Within r2SCAN+rVV10, initially bare Nb(110), after adsorbing 4.3 I per nm² (0.92 nm² cell) (remark: from a provisional projection) is found to have an initial-state average ICOHP of the back bonds to Nb left unbroken, for surface Nb that gains 1 added I neighbours of -2.13 eV and a post-modification mean ICOHP of surviving Nb-Nb back bonds at surface Nb bonded to 1 added I of -2.12 eV.